DFT results

We ran r²SCAN on the Zr–O complex (Zr_Si–O_i) in quartz (silica) [#154] (charge 0, C1 symmetry, atom: the defect's O, with 1 O and 1 Zr as neighbours) and found that its O-O-Zr angle is 73 °.